YScGaN3 (space group P3m1) was studied in GLLB-SC, where its CBM effective mass equals 0.42 m_0.
Within GGA-PBEsol, LiTiRhPb (space group F-43m) is found to have a CBM effective mass of 1.00 m_0.
Within LDA, CdZn2S2Te (space group Imm2) is found to have a CBM effective mass of 0.09 m_0.
Ca4B2O6BrCl (space group P3m1) was studied in GGA-PBEsol, where its CBM effective mass equals 0.49 m_0.
Within SCAN, CsNa2Sb (space group Fm-3m) is found to have a CBM effective mass of 0.30 m_0.
RbSnP (space group P3m1) was studied in PBEsol+SOC, where its CBM effective mass equals 0.13 m_0.
Within r²SCAN, ordered Sn0.5Ge0.5S2 (space group P2_1) is found to have a CBM effective mass of 0.48 m_0.
Al4GaN3O3 (space group Pmm2) was studied in GGA-PBEsol, where its CBM effective mass equals 0.34 m_0.